Calculated properties

At the DFT-r2SCAN level, tetragonal RbLaGe(CN2)4 (I-4, No. 82) shows an electric field gradient V_zz at Rb of 1.69 ×10²¹ V/m², a quadrupole asymmetry parameter for rubidium of 0.00, an absolute value of the nuclear quadrupole coupling constant of rubidium of 5.47 MHz, a Rb NQR frequency ν_NQR (highest line) of 2.74 MHz, an electric field gradient V_zz at La of 5.31 ×10²¹ V/m² and a quadrupole asymmetry parameter for lanthanum of 0.00.
At the DFT-r2SCAN level, tetragonal MnNi9Sb2 (P4/mmm, No. 123) shows an electric field gradient V_zz at Mn of 0.73 ×10²¹ V/m², a quadrupole asymmetry parameter for manganese of 0.00, an absolute value of the nuclear quadrupole coupling constant of manganese of 5.79 MHz, a Mn NQR frequency ν_NQR (highest line) of 1.74 MHz, an electric field gradient V_zz at Sb of 2.50 ×10²¹ V/m² and a quadrupole asymmetry parameter for antimony of 0.00.